[DFT-PBEsol] Mn2FeAl3 (space group P4/mmm): B_0 = 166 GPa
[DFT-r2SCAN] Ca3PBr2Cl (space group P4/mmm): B_0 = 41 GPa
[DFT-PBEsol] CaZr2TeO8 (space group Cmmm): B_0 = 176 GPa
[DFT-r2SCAN] TiRhSi (space group Pnma): B_0 = 202 GPa
[SG4] ZrBi (space group P4/nmm): B_0 = 85 GPa
[DFT-PBEsol] MgPb2SSe2 (space group P3m1): B_0 = 59 GPa
[DFT-PBEsol] magnesium orthogermanate (space group Fddd): B_0 = 116 GPa [measured: Mg2GeO4 (phase not stated): bulk modulus = 179 GPa]
[PET-MAD-S 1.6 (machine-learned potential)] Ba8Ag2AsP (space group C2/m): B_0 = 16 GPa
[DFT-HSE06] Pd2ZrSi2 (space group I4/mmm): B_0 = 174 GPa
[PET-OMAD-S (machine-learned potential)] potassium iodide (space group Fm-3m): B_0 = 12 GPa [measured: bulk modulus = 11.9 GPa (single crystal, 298 K, from single-crystal elastic constants)]
[DFT-PBEsol] Ga3NAsSb (space group Imm2): B_0 = 79 GPa
[MACE-MPA-0 (machine-learned potential)] Ba5CaMg4 (space group P4/mmm): B_0 = 17 GPa
[DFT-PBEsol] Pd4Ge (space group Cmmm): B_0 = 177 GPa
[DFT-PBEsol] Pt2GaSi (space group P2_1/m): B_0 = 178 GPa
[DFT-HSE06] Ti6CuGa2 (space group P-62m): B_0 = 137 GPa
[EAM (force field)] FeCo3Ni2 (space group P-1): B_0 = 168 GPa
[EAM (force field)] Zr4PtCu (space group I422): B_0 = 120 GPa
[DFT-PBEsol] LiCuGa2Se4 (space group I-42m): B_0 = 54 GPa
[PET-OMat-S (machine-learned potential)] BeAg2SnSe4 (space group I-4): B_0 = 50 GPa
[DFT-PBEsol] ordered Zr0.5Ti0.5Ag4 (space group C2/m) (remark: doubtful: it relaxed to a cell whose proportions differ from the given one's by over 8%): B_0 = 123 GPa
[PET-OMat-S (machine-learned potential)] CsPdBr3 (space group C2/m): B_0 = 6 GPa
[PET-OMAD-S (machine-learned potential)] ordered Hf0.75Zr0.25PtPd2 (space group I4/mmm): B_0 = 196 GPa
[DFT-PBEsol] PdRh2Se4 (space group Fd-3m): B_0 = 116 GPa
[PET-MAD-S 1.6 (machine-learned potential)] ScPtAgIn (space group F-43m): B_0 = 119 GPa